{"compound": "thermal ALD of Rh on Rh(111) from Rh(acac)(cod), then chd", "system": "doses: 10 Pa for 2 s then 100 Pa for 10 s, with 5 s purges, acac: acetylacetonate, chd: 1,3-cyclohexadiene, cod: 1,5-cyclooctadiene", "method": "a mean-field microkinetic model on optB88-vdW//rev-vdW-DF2 (worse than guessing on published processes)", "remark": "this model missed its lab check; the model has no sink for the precursor's carbon, so any that stays limits growth; no growth of Rh, with solid C favoured; that may be false, as this functional puts deposition too far uphill; not yet steady", "net Rh GPC at 100 °C [atoms/nm²]": 0.010}